[an optimally tuned hybrid with spin-orbit coupling] cubic K2HgTe [Fm-3m, cubic]: calculated band gap = 2.50 eV
[the study of a defect (r2SCAN+rVV10, against HSE06's band edges)] Y2O2Te [I4/mmm], interstitial H: defect's formation energy in mid-gap, under the growth that favours it = 1.42 eV
[HSE06 with spin-orbit coupling where it matters, at 300 K] orthorhombic Cd3(BO3)2 [Pnnm, orthorhombic], carriers: electrons: density-of-states mass of the electrons in HSE06 = 0.39 mₑ
[r2SCAN+U] triclinic Mg4Ti7O13(BO3) [P1, triclinic]: density = 3.71 g/cm³
[r2SCAN meta-GGA] CsAuO2 [Cmcm]: magnetic moment = 0.00 μB per atom
[r2SCAN+rVV10] monoclinic TaTe2(2 0 -1) surface [C2/m, monoclinic]: surface energy = 0.22 J/m²
[a fit to the RPA's screening (on r2SCAN's bands)] tetragonal Rb6Mg5Br2Cl14 [I4mm, tetragonal]: inverse range of the screening = 1.28 Å⁻¹
[r2SCAN+rVV10] BaTa18Mo16As4 [P4/mmm]: volume = 17.7 Å³ per atom